PBEsol ΔSCF on r2SCAN+rVV10 geometries run on clean Mo(110), surface Mo atom (bonded to 10 Mo, and to Cl of the adsorbate; level with the adsorbate-free surface's top heavy atom; one of 4 alike) beside intact adsorbed HfCp2Cl2, coverage 0.89 per nm² (remark: its lab check passed, but had no case like this; at best metastable, as a reacted form is lower) finished: binding energy of the Mo 3d5/2 photoemission line (zero at the Fermi level, calibrated using one measured line) = 227.68 eV, Mo 3d5/2 core-level shift with respect to the substrate line = -0.21 eV